{"formula": "MgZrIn₆", "sg": "P4/mmm, #123", "case": "Mg-site Cu, 1 in every 4 substituted", "xc": "LDA", "remark": "doubtful: it includes the strain energy of another functional's geometry", "substitution energy E_sub [eV]": 0.89}